Computed values

[HSE06 ΔSCF on r2SCAN+rVV10 geometries] (101) face of alpha-cristobalite SiO2 carrying 4.9 hydroxyls per square nanometre as single silanols, O atom (in CH3Cl3MoO; bonded to C and Mo) of the adsorbed product of the step O-MoCl4* + MeOH → O-MoCl3(OMe)* + HCl (earlier: MoCl5 binds at O-H and loses Cl as HCl), adsorption density 0.61 nm⁻² (remark: its lab check passed, but had no case like this; the product may have lower forms): O 1s binding energy (referenced to the vacuum level of the adsorbate-free surface, calibrated to one measured line) = 538.15 eV, O 1s core-level shift with respect to the substrate line = 0.19 eV